Computed values

r2SCAN gives ordered In₀.₅Ga₀.₅S in C2/m (remark: doubtful: it includes the strain energy of another functional's geometry) a formation energy from the elements of -0.74 eV/atom. SevenNet-l3i5 (machine-learned potential) predicts that Ag₄Cu in Pmmm has a formation energy from the elements of 0.05 eV/atom. r2SCAN+D3(BJ) predicts that ordered Si₀.₂₅Ge₀.₇₅SSe in P1 has a formation energy from the elements of -0.44 eV/atom. PBEsol gives Pd₇Te in Fm3̄m a formation energy from the elements of -0.14 eV/atom. revTPSS gives Y₂Pt₆P in C2/m (remark: doubtful: it includes the strain energy of another functional's geometry) a formation energy from the elements of -0.94 eV/atom. r2SCAN gives MnPdGa₂ in P4/mmm (remark: doubtful: it includes the strain energy of another functional's geometry) a formation energy from the elements of -0.36 eV/atom. LAK gives GeTiO₄ in Pmmm (remark: doubtful: it includes the strain energy of another functional's geometry) a formation energy from the elements of -2.61 eV/atom. PET-OMat-S (machine-learned potential) predicts that Sc₅GeS₄ in I4/m has a formation energy from the elements of -1.68 eV/atom. HSE06 predicts that Pd₆Cu₂Ge in P6̄2m (remark: doubtful: it includes the strain energy of another functional's geometry) has a formation energy from the elements of -0.33 eV/atom. HSE06 gives YPd₂ZnGa₂ in P3̄m1 (remark: doubtful: it includes the strain energy of another functional's geometry) a formation energy from the elements of -0.80 eV/atom. PBEsol predicts that SrRuGa in P4/nmm has a formation energy from the elements of -0.25 eV/atom. PET-OMAD-S (machine-learned potential) gives Mg₅IrPd₄ in P4/mmm a formation energy from the elements of -0.61 eV/atom. r2SCAN-L predicts that LaRhPdSi₂ in I4̄m2 (remark: doubtful: it includes the strain energy of another functional's geometry) has a formation energy from the elements of -0.91 eV/atom. BEEF-vdW predicts that FeCo₄Ni₈ in C2/m (remark: doubtful: it includes the strain energy of another functional's geometry) has a formation energy from the elements of 0.00 eV/atom. BEEF-vdW predicts that HfWC in P31m (remark: doubtful: it includes the strain energy of another functional's geometry) has a formation energy from the elements of -0.42 eV/atom. r2SCAN+D3(BJ)+SOC predicts that SrAsH in P21/m (remark: doubtful: it includes the strain energy of another functional's geometry) has a formation energy from the elements of -0.90 eV/atom. PBEsol predicts that AgAu3Hg4Se3S in P1 has a formation energy from the elements of -0.06 eV/atom. TM gives Ag₂SbTe₂Se in Cmc2₁ (remark: doubtful: it includes the strain energy of another functional's geometry) a formation energy from the elements of 0.07 eV/atom. HSE06 predicts that SnO in P2₁2₁2₁ has a formation energy from the elements of -1.16 eV/atom. As measured, SnO (romarchite, P4/nmm) has a formation enthalpy of -285.8 kJ/mol. vdW-DF3-opt2 gives TaVSe₅ in Pmn2₁ (remark: doubtful: it includes the strain energy of another functional's geometry) a formation energy from the elements of -0.33 eV/atom. PET-OMat-S (machine-learned potential) gives half-Heusler HoAuPb a formation energy from the elements of -0.67 eV/atom. r2SCAN+D3(BJ) predicts that Bi₃AsS₃ in P2₁/m has a formation energy from the elements of -0.32 eV/atom. PBEsol predicts that HfPd₂P₂ in P3̄m1 has a formation energy from the elements of -0.81 eV/atom. SevenNet-0+D3(BJ) (machine-learned potential) gives ScAu₃O₆ in P1̄ a formation energy from the elements of -1.00 eV/atom.